{"formula": "HfSeI2", "sg": "#12", "xc": "DFT-PBE", "mass per unit volume [g/cm^3]": 5.01, "energy above the convex hull of competing phases [meV per atom]": 13, "cohesive energy [eV per atom]": 3.97}
{"formula": "BNT", "sg": "#146", "xc": "an optimally tuned hybrid (PBE-based)", "tuned short-range Hartree–Fock exchange fraction [%]": 20.9, "spread Ω of the Wannier function used in the optimal tuning [Å²]": 1.07}
{"formula": "Cs2UZrO6", "sg": "#225", "xc": "DFT (LDA)", "mass per unit volume [g/cm^3]": 7.58}
{"formula": "BaZr(AsO4)2", "sg": "#12", "xc": "DFT-r2SCAN", "mass per unit volume [g/cm^3]": 4.36, "energy above the convex hull of competing phases [meV per atom]": -7, "cohesive energy [eV per atom]": 5.41}
{"formula": "KThSe4", "sg": "#65", "xc": "r2SCAN+rVV10, for the best-conducting or the mean polarisation", "interband onset energy (interband ε₂ = 1, best-conducting or average polarisation) [eV]": 1.65, "energy of the lowest-lying plasmon mode for the most conducting or the mean polarization [eV]": 13.71}
{"formula": "CsBiCdCl6", "sg": "P312", "xc": "DFT-HSE06", "calculated Eg [eV]": 5.1}
{"formula": "Na2TlGe3Cl9", "sg": "P3c1", "xc": "DD-r2SCANH with spin-orbit coupling", "minimum direct energy gap less the fundamental gap with the dielectric-dependent hybrid DD-r²SCANH [eV]": 0.00}
{"formula": "defect chalcopyrite mercury gallium sulfide", "sg": "#82", "case": "start: r²SCAN", "xc": "GW (G0W0 from r2SCAN)", "calculated Eg [eV]": 3.0, "lab value": "band gap = 2.84 eV (300 K, same data interpreted as direct gap, unpolarized, optical measurements)"}
{"formula": "trigonal trimagnesium diarsenide", "xc": "a calculation of effective masses (r2SCAN on HSE06's structure, without spin-orbit coupling)", "effective hole mass mh* along the direction of smallest mass [mₑ]": 0.13, "largest principal effective mass of holes [mₑ]": 1.35, "energy separation between the highest and second-highest valence bands at the VBM k-point [eV]": 0.54, "minimum CB to CB+1 separation ΔE_min around the CBM [eV]": 0.57, "smallest separation ΔE_min to the next band for near-edge hole states [eV]": 0.45, "average effective mass of the heavier carrier (r2SCAN) [mₑ]": 0.32}
{"formula": "Li2TaH5", "sg": "#166", "xc": "DFT-PBEsol", "resistivity of a square wire of width 8 nm at 300 K [micro-ohm cm]": 63.7}
{"formula": "BeInGaF4", "sg": "#62", "xc": "r2SCAN with independent particles and HSE06's gap", "ion-clamped dielectric constant within the independent-particle approximation (IPA)": 3.69, "reciprocal dispersive power": 9.5, "variation of the optical absorption onset with polarisation [eV]": 0.12, "theoretical maximum solar cell efficiency for a film 500 nm thick [%]": 3.4, "abs. coeff. (589 nm) [per μm]": 0.00}
{"formula": "Ta3AlC2 MAX phase", "xc": "DFT-PBEsol", "electron-phonon-coupling-weighted log-average phonon energy [meV]": 23.6, "product λ⟨ω²⟩ of EPC constant and mean square phonon frequency [meV²]": 131}